* hexagonal Na$_{2}$CO$_{3}$, -1.5% biaxial strain parallel to (0001), zero out-of-plane strain: M06-SX theoretical E$_{g}$ 5.35 eV
* CoLaSi$_{2}$ [Cmcm]: GGA-PBEsol V/N 17.4 Å3/atom
* ZnSnPb$_{2}$Te$_{4}$ [Pm]: TASK directionally averaged hole effective mass (harmonic mean) 0.650 m0, median energy of optical excitations 4.190 eV
* V$_{5}$MgO$_{12}$ [C2], +2% strain applied along the [100] axis: MACE-MPA-0 (machine-learned potential) V/N 14.4 Å3/atom
* Xe [Im$\bar{3}$m]: rVV10 V/N 55.5 Å3/atom
* pyrite PtN$_{2}$, +1.5% strain along [001], no Poisson relaxation: r²SCAN strain energy E$_{s}$ 4.769 meV atom⁻¹, uniaxial stress σ (positive in tension) 10.63 GPa
* GaAlTe$_{2}$ [Cm]: HLE17 (remark: doubtful) CBM effective mass 0.36 m0
* C$_{18}$H$_{10}$Cl$_{2}$O$_{2}$Te$_{2}$ [P$\bar{1}$]: HSE06+D3 theoretical E$_{g}$ (direct) 1.575 eV
* HfZnY$_{2}$O$_{6}$ [C2/m]: GGA-PBEsol formation energy from the elements -3.15 eV per atom
* K$_{2}$GeBr$_{6}$ [I4/m]: TPSSh theoretical E$_{g}$ (direct) 1.842 eV
* Ni$_{9}$MoAs$_{2}$ [P4/mmm]: LDA density of states within about 0.4 eV of the Fermi energy 1.051 states/eV per atom
* Cd$_{3}$SbI$_{3}$ [Pm$\bar{3}$m]: PET-OMat-S (machine-learned potential) arithmetic mean of the Voigt and Reuss shear moduli 14.50 GPa, aggregate Young's modulus Y (VRH) 37.64 GPa, c$_{11}$ 55.39 GPa, c$_{12}$ 18.85 GPa, c$_{44}$ 12.42 GPa, polycrystalline Poisson's ratio ν (Hill average) 0.298
* V11Co [Immm]: GGA-PBEsol (remark: without LO-TO splitting) highest Γ-point phonon frequency 306 cm⁻¹
* Pt4Pd4Ga [I4/mmm], on the lattice of Pt4Ni4Ga: GGA-PBEsol c$_{33}$ 547.3 GPa, c$_{44}$ 175.5 GPa, polycrystalline Poisson's ratio ν (Hill average) 0.376, polycrystalline longitudinal sound velocity 5.766 km/s, v$_{t}$ (polycrystal) 2.568 km/s, θ$_{D}$ from the mean sound velocity 368.7 K
* RhTa$_{5}$ [Cmmm], +3% strain along [100], no Poisson relaxation: GGA-PBEsol (remark: doubtful: the average over energy may be far from the value at the Fermi level itself, and can even change the other way) density of states within about 0.2 eV of the Fermi energy 0.729 states/eV per atom
* full-Heusler Ir$_{2}$MnSi: TPSS formation energy from the elements -0.42 eV per atom
* Hg$_{4}$S$_{3}$Te [Pm]: PET-OMat-S (machine-learned potential) arithmetic mean of the Voigt and Reuss shear moduli 11.04 GPa, aggregate Young's modulus Y (VRH) 30.55 GPa, polycrystalline Poisson's ratio ν (Hill average) 0.383, polycrystalline longitudinal sound velocity 2.836 km/s, v$_{t}$ (polycrystal) 1.234 km/s, θ$_{D}$ from the mean sound velocity 134.5 K
* Hf$_{3}$Ba$_{4}$Se$_{10}$ [I4/mmm]: SevenNet-l3i5 (machine-learned potential) (remark: without LO-TO splitting) highest Γ-point phonon frequency 228 cm⁻¹
* Au$_{4}$PdY [F$\bar{4}$3m]: HSE06 formation energy from the elements -0.53 eV per atom
* BiIn$_{2}$Zr$_{12}$As [Fm$\bar{3}$]: r²SCAN formation energy from the elements -0.34 eV per atom
* ZnNi$_{2}$RuSc$_{4}$ [R$\bar{3}$m]: SevenNet-0 (machine-learned potential) bulk modulus B$_{0}$ 87 GPa
* Be$_{2}$Pb$_{3}$S$_{5}$ [I4/mmm]: r²SCAN CBM effective mass 0.37 m0
* Ni$_{2}$FeTe$_{4}$ [C2/m], biaxially strained by -1% in the (100) plane: GGA-PBEsol unit-cell parameter a 12.30 Å, unit-cell parameter b 3.831 Å, lattice constant c 6.526 Å, ρ$_{calc}$ 8.538 g/cm3, mean nearest-neighbor separation 2.539 Å, shortest Ni–neighbor distance in the first coordination shell 2.533 Å
* Cd$_{3}$MgTeSe$_{3}$ [Cm]: r²SCAN CBM effective mass 0.13 m0